h-boron nitride, N_B, at the measured lattice, charge +2, atom: B with 3 N at 1.41 to 1.52 Å, 2.5 Å from the defect by PBEsol ΔSCF on r²SCAN geometries (remark: such values missed their lab check, which had only other elements; less sure, as charge may have moved towards the hole) -> ΔBE(B 1s) vs. defect-free bulk 2.56 eV